DFT results

[RPBE on r2SCAN geometries] Re on Ta's site in amorphous TaB2, mean over sites (remark: not checked against measurements; a learned potential made the glass; sites were chosen for an easy hop of the host's atom): vacancy binding energy, E_b, with a neighbouring Ta vacancy (positive if attractive) = -0.02 eV, jump barrier into an adjacent tantalum vacancy = 1.54 eV, activation energy of the vacancy hop relative to that of Ta itself (difference in barriers minus vacancy binding) = -0.28 eV